{"compound": "cubic STaTe", "space_group": "F-43m, cubic", "method": "SCAN", "density of states within about 0.4 eV of the Fermi level [states/eV per atom]": 0.677}
{"compound": "cubic AlIn3Se4", "space_group": "Pm-3m, cubic", "method": "r²SCAN", "density of states within about 0.4 eV of the Fermi level [states/eV per atom]": 0.439, "highest zone-centre vibration of the computed cell [cm⁻¹]": 151.0}
{"compound": "trigonal Hf3Se5Te3Ti", "space_group": "P3m1, trigonal", "method": "MS2", "density of states within about 0.4 eV of the Fermi level [states/eV per atom]": 0.281}
{"compound": "tetragonal GeNi2Pt2Si", "space_group": "P4mm, tetragonal", "method": "r²SCAN", "density of states within about 0.4 eV of the Fermi level [states/eV per atom]": 0.180}
{"compound": "monoclinic SiY", "space_group": "P2_1/m, monoclinic", "method": "BEEF-vdW", "density of states within about 0.4 eV of the Fermi level [states/eV per atom]": 0.548}
{"compound": "YFeB", "space_group": "P4/nmm", "method": "r²SCAN+rVV10", "density of states within about 0.4 eV of the Fermi level [states/eV per atom]": 0.570, "spin polarisation near the Fermi level [%]": -29.93, "largest spin moment on one atom [μB]": 1.834}
{"compound": "Rh4Ni", "space_group": "C2/m", "method": "v2-sregTM", "density of states within about 0.4 eV of the Fermi level [states/eV per atom]": 1.376, "spin polarisation near the Fermi level [%]": -7.61, "largest spin moment on one atom [μB]": 0.639}
{"compound": "tetragonal Al4Ir5Mo2Ru", "space_group": "I4/mmm, tetragonal", "method": "LDA", "density of states within about 0.4 eV of the Fermi level [states/eV per atom]": 0.329}
{"compound": "TaRh2Al", "space_group": "P4/mmm", "method": "HSE06", "density of states within about 0.4 eV of the Fermi level [states/eV per atom]": 0.416}
{"compound": "TaWS4", "space_group": "P1", "method": "optB86b-vdW", "density of states within about 0.4 eV of the Fermi level [states/eV per atom]": 0.451}
{"compound": "monoclinic As3La3LuSb3Y2", "space_group": "Cm, monoclinic", "method": "vdW-DF-cx", "density of states within about 0.4 eV of the Fermi level [states/eV per atom]": 0.180}
{"compound": "cubic AlGeMo6", "space_group": "Pm-3, cubic", "method": "rSCAN", "density of states within about 0.4 eV of the Fermi level [states/eV per atom]": 0.458}
{"compound": "W", "space_group": "Im-3m", "method": "HSE06", "density of states within about 0.4 eV of the Fermi level [states/eV per atom]": 0.330}
{"compound": "tetragonal Ge3Mo8Si", "space_group": "P422, tetragonal", "method": "PBEsol", "density of states within about 0.4 eV of the Fermi level [states/eV per atom]": 0.803, "shear modulus (Hill average) [GPa]": 93.21, "Young's modulus (Hill average) [GPa]": 247.6, "highest zone-centre vibration of the computed cell [cm⁻¹]": 425.5, "energy of mixing from Mo2Si and Mo2Ge in the I4/mcm structure [meV/atom]": 5.135, "Poisson's ratio (Hill average)": 0.328}
{"compound": "hexagonal GaNiTi", "space_group": "P-62m, hexagonal", "method": "PBEsol", "density of states within about 0.4 eV of the Fermi level [states/eV per atom]": 0.625}
{"compound": "tetragonal Ba4Ge4MgZn3", "space_group": "I-42m, tetragonal", "method": "BEEF-vdW", "density of states within about 0.4 eV of the Fermi level [states/eV per atom]": 0.196}